Computed values

With r²SCAN, we obtain for Ag2Ca2SrGe2 [R-3m] a shortest Ag–Ge bond length of 2.72 Å, a shortest Ca–Ge bond length of 2.99 Å and a shortest Sr–Ag bond length of 3.44 Å.